| compound | space group | theory | result |
|---|---|---|---|
| PdIBr | P21, No. 4 | r2SCAN with spin-orbit coupling | valley splitting energy at the top of the valence band with the r2SCAN meta-GGA 0.000 meV |
| PSBr | P21/c, No. 14 | DFT-HSE06 | computed electronic band gap 3.25 eV |
| TiVGe | I4/mmm, No. 139 | DFT-r2SCAN | volume 15.0 Å³ per atom |
| RbZnAs | P63/mmc, No. 194 | r2SCAN+rVV10 | computed Kane energy at the minimum direct band gap 7.40 eV; computed optical absorption edge minus bandgap 0.05 eV |
| Ca2HgAs2 | Cmc21, No. 36 | r2SCAN+rVV10 | net magnetization 0.00 μ_B/atom |
| Tl2Te2Br | Immm, No. 71 | r2SCAN+rVV10, from the optical spectrum | Drude plasma frequency 5.59 eV |
| CaY2BiPo2 | P-3m1, No. 164 | r2SCAN+rVV10 | ΔE_f -1.34 eV/atom |
| ZnInAlO4 | R3m | DFT-HSE06 | computed electronic band gap 3.65 eV |